DFT results

lacunar spinel V4GaSe8(001) surface in No. 216, film 15.1 angstroms in thickness; r2SCAN+D3(BJ); density of states within about 0.2 eV of the Fermi level: 0.387 states/eV per atom; spin polarisation near the Fermi level: 70.83 %; largest spin moment on one atom: 1.873 μB
intermetallic CaGa4 in No. 139; DFT-LDA; density of states within about 0.2 eV of the Fermi level: 0.211 states/eV per atom
Hf2NiSi2 in C2/m; DFT (r2SCAN); density of states within about 0.2 eV of the Fermi level: 0.509 states/eV per atom
thulium platinum antimonide (TmPtSb) in No. 216, (110) slab, film 4.6 angstroms in thickness; DFT (r2SCAN); density of states within about 0.2 eV of the Fermi level: 1.333 states/eV per atom; spin polarisation near the Fermi level: -64.04 %; largest spin moment on one atom: 1.591 μB